Simulation summary

Formula & Space group & System & Functional & Remark & Result \\
\hline
MFM capacitor at V = 0 (film: Pca21 HfO$_{2}$ (001), both electrodes: W (110)) & - & 8 cation planes thick, bcc W strained to fit the film, abrupt single-domain model, polarization counted from cubic fluorite, with 1/2 O removed and 1/2 N added for each outermost cation at its top interface, polarized away from the top interface, planes counted from the interface that the polarization points away from & r2SCAN+rVV10 & not checked against measurements & mean cation Bader charge in cation plane 1 2.44 e; mean cation Bader charge in cation plane 2 2.65 e; mean cation Bader charge in cation plane 3 2.65 e; mean cation Bader charge in cation plane 4 2.65 e; mean cation Bader charge in cation plane 5 2.66 e; mean cation Bader charge in cation plane 6 2.66 e \\
the aqueous oxidation of the Si-H bond of Si(OSiH3)3-H (a cluster model of silicon's native oxide) by Cl2 & - & 3 further explicit waters, etchant at 1 mol/L, one-step oxidation & ωB97M-V/SMD//B3LYP-D4 & this method missed its lab check & Gibbs energy barrier at 25 °C (largest rise from the reactants or any minimum reached first) 51.7 kJ/mol; log10 of the Eyring rate per bond in s⁻¹ (25 °C, 1 mol/L of etchant) 3.7; log10 of the second-order Eyring rate constant per bond in L mol⁻¹ s⁻¹ (25 °C, dilute limit) 3.7 \\
migration of atomic chlorine out toward the Al-terminated (001) face of θ-phase CuAl$_{2}$ & - & chlorine at 1.4 atoms per nm², moving from its lowest energy minimum at depths of 2.15 to 5 Å to its lowest at depths up to 2.15 Å & r2SCAN+rVV10 + harmonic transition-state theory on rescaled rev-vdW-DF2 geometries and vibrations & not checked against measurements; metastable, as a structure with a displaced host atom lies lower & log10 of the rate constant in s⁻¹ (200 °C) 5.6; log10 of the rate constant in s⁻¹ (300 °C) 6.9; log10 of the rate constant in s⁻¹ (400 °C) 7.7 \\
amorphous Ga-Zn oxide (Ga:Zn = 1:1) & - & O atom (bonded to 2 Ga and 1 Zn; 3.81 Å from the defect) at interstitial H (charge -1; as a hydroxyl; nearest metals Ga at 2.5 Å, Zn at 2.6 Å, Zn at 2.7 Å, Ga at 2.7 Å and Ga at 3.6 Å) & HSE06 on r2SCAN geometries & such values missed their lab check; a learned potential made the glass; metals trap two of the electrons; includes a lasting rearrangement of the glass & quadrupole coupling C_Q of ¹⁷O -3.53 MHz \\
gaseous PO & - & name: phosphorus monoxide & G0W0@ωB97X-D3(BJ)//ωB97X-D3(BJ) & not checked against measurements & binding energy of occupied level 7 (counted from the highest, with levels of like energy grouped) 18.6 eV; binding energy of occupied level 8 (counted from the highest, with levels of like energy grouped) 31.2 eV \\
Ta5N6 & P63/mcm & interstitial Re & PBEsol on r2SCAN geometries & not checked against measurements & solution energy (against bulk Re) 4.18 eV \\
a shorted capacitor of tetragonal (P4mm) PbTiO3 (001) between VN(001) electrodes & - & 16 cation planes thick, ending in TiO2 below and PbO above, rock-salt VN strained to fit the film, abrupt single-domain model & r2SCAN+rVV10 & not checked against measurements; the electrode is strained by up to 5.3%; sensitive to spin; carriers spilled into the film in r2SCAN+rVV10, so barriers and fields reflect a pinned band edge, not the interface; electrons in the film probably pin an interface's barrier; sensitive to the k-mesh & difference between the polarities in the two interfaces' mean electron barrier (polarized up minus down) 0.16 eV \\
amorphous phase of In-Ga-Zn-O with 4:1:1 cation stoichiometry & - & O atom (bonded to 2 In, 1 Ga and 1 Zn; 3.68 Å from the defect) at an O vacancy with one H 4.1 Å away (charge -1; as H on metal; the missing O was bonded to 3 In and 1 Ga; the metals nearest to the vacant site are In at 1.6 Å, In at 1.7 Å, In at 2.5 Å, In at 3.3 Å and In at 3.4 Å) & r2SCAN meta-GGA & not checked against measurements; a learned potential made the glass; it may ionize in a larger cell; metals trap two of the electrons, and in HSE06 such forms are almost never as stable as charge +1; without the cell's charged background, about 0.2 eV higher per unit of positive charge; with the core hole its sign may differ & initial-state O 1s binding-energy shift (relative to its element's mean in the defect-free film) 0.23 eV; initial-state O 1s binding-energy shift (relative to the same atom without the defect) 0.14 eV \\
single Co adatom on Ta(110) with Si in a quarter of its top layer & - & - & r2SCAN+rVV10 & not checked against measurements; the adatom is metastable, as it's lower once it enters or rearranges the surface; a lower route may have been missed; probably depends on the cell's size; the added element's arrangement is assumed & barrier for exchange with a surface atom 0.782 eV \\
dissociation of adsorbed O$_{3}$ into O$_{2}$* and O* on Ru(10$\bar{1}$5) bearing 2.2 trimethylenemethane per nm² & - & 1.35 nm² cell, tmm: trimethylenemethane & r2SCAN+rVV10//rev-vdW-DF2 & not checked against measurements; an adsorbed state may be short-lived; it may split as it lands; the layer rearranges into a lower form than its reference; the layer has a lower arrangement that the search missed; the search may have missed a lower arrangement of the layer & reaction energy (each species adsorbed separately) -3.55 eV \\
one N atom on free-standing monolayer h-BN, 21.8° tilt grain boundary (pentagons and heptagons, B–B bonds) & - & incident from below and resting where it lands, relaxed defect with inequivalent faces & r2SCAN+rVV10 & the gap may be that of the cell's other boundary & calculated gap between the filled and empty levels at Γ (in a periodic sheet of 96 atoms) 1.39 eV \\
amorphous Ga-Zn-O with Ga:Zn = 2:1 & - & O atom (neighbours Zn at 1.95 Å (which has 4 O), Ga at 2.02 Å (4 O), Zn at 2.05 Å (4 O), Zn at 2.12 Å (4 O); 3.97 Å from the defect) at an O vacancy (charge +2; the missing O was bonded to 3 Ga; nearest metals Ga at 2.5 Å, Ga at 3.3 Å, Zn at 3.3 Å, Zn at 3.4 Å and Ga at 3.5 Å) & r2SCAN ΔSCF & not checked against measurements; a learned potential made the glass; includes a lasting rearrangement of the glass; without the cell's charged background, about 0.2 eV higher per unit of positive charge & core-level O 1s binding-energy shift (relative to its element's mean in the defect-free film) 0.16 eV \\